When PbGe4 (space group R3m) (constrained to the SnGe4 lattice) is calculated with MS2, the density of electronic states g(E) within roughly 0.2 eV on either side of the Fermi level is 0.095 states/eV per atom.
We ran r2SCAN+D3(BJ) on Sn2AgCdSr (space group I-4m2) and found that its density of electronic states g(E) within roughly 0.2 eV on either side of the Fermi level is 0.205 states/eV per atom.
When AlTa3 (space group Cmcm) is calculated with LDA (VWN), the density of electronic states g(E) within roughly 0.2 eV on either side of the Fermi level is 0.530 states/eV per atom.
When 1T-TiTe2 is calculated with HSE06+D3(BJ), the density of electronic states g(E) within roughly 0.2 eV on either side of the Fermi level is 0.321 states/eV per atom and the average Fermi velocity is 5.436 10⁵ m/s.